Task: estimate the SevenNet-0 (machine-learned potential) result for the (100) surface of In₂Ni₄Sr (I4/mcm) (t_film = 7.8 Å).
Answer: surface energy per unit area 0.95 J/m²

Task: estimate the r2SCAN result for the (101) surface of Co₅NbSc₄ (P4/mmm) (t_film = 12.1 Å).
Answer: net spin moment 0.37 μ_B/atom

Q: What does r²SCAN+D4 give for B₄CO₄ (I-4)?
A: The conduction-band effective mass is 0.54 m_e.

Task: estimate the HSE06 result for the (001) surface of NbGe (P213) (10.2 Å film).
Answer: DOS near EF (about ±0.2 eV) 0.322 states/eV per atom

Task: estimate the MS-B86bl result for ordered Ga₀.₄Al₀.₆N (Imm2).
Answer: formation energy from the elements -0.94 eV per atom

Task: estimate the LDA result for the (11-20) surface of Ga4NP2As (P3m1) (5.6 Å film) (remark: doubtful: it includes the strain energy of another functional's geometry).
Answer: surface energy per unit area 0.71 J/m²

Q: What does PBEsol give for the (001) surface of delta-NbNi₃ (t_film = 13.5 Å)?
A: The surface energy per unit area is 2.74 J/m².

Q: What does r2SCAN give for a slab cut parallel to the (100) plane of Au₃CuIn (≈8-Å-thick layer with the outermost In substituted by Sn, indices in the ordered crystal's lattice basis)?
A: The DOS near EF (about ±0.2 eV) is 0.397 states/eV per atom.